First-principles data

At the r2SCAN level, a neutral Zn antisite on the Sn site (ZnSn) in Cd1 O8 Sn2 Zn3 [R-3m, No. 166] (28-atom cell) shows a net spin magnetic moment per cell of 2 μ_B and a maximum spin magnetic moment on a single atom of 0.377 μ_B.
At the PBEsol level, N on the O site (NO) (5-fold site) in O6 Sr2 Te1 Zn1 [C2/m, No. 12] (1 in 24) shows a net spin magnetic moment per cell of 1 μ_B and a maximum spin magnetic moment on a single atom of 0.604 μ_B.